First-principles data

[HSE06] α-alumina, As interstitial (As(i)) (remark: a lower state may be missing; the guest may have taken a host atom's site; an unsure finite-size correction; the host's gap may be too narrow; this method missed its lab check): transition level (5+/3+) above Ev = 1.92 eV, transition level (5+/3+) below Ec = 6.19 eV
[r²SCAN+rVV10 on r²SCAN geometries] an extra Sr atom in amorphous SiO2, mean over cells' lowest sites (remark: not checked against measurements; a learned potential made the glass): transition level (2+/0) above Ev = 4.08 eV
[HSE06] InP (indium phosphide), missing In atom adjacent to a H interstitial (v(In)–H(i)), lowest-energy structure taken separately for each charge: double acceptor level (-/2-) above Ev = 0.65 eV, pressure coefficient of the (-1/-2) charge transition level with respect to the valence band edge = -33 meV/GPa, pressure coefficient of the depth of the (-1/-2) charge transition level below the conduction band edge = 122 meV/GPa
[r²SCAN+rVV10 with HSE06 band edges] 2H-molybdenum disulfide (#194), Zn interstitial (Zn(i)) (remark: a lower state may be missing): double donor level (2+/+) above Ev = 0.54 eV, double donor level (2+/+) below Ec = 0.93 eV, donor level (+/0) above Ev = 0.86 eV, donor level (+/0) below Ec = 0.62 eV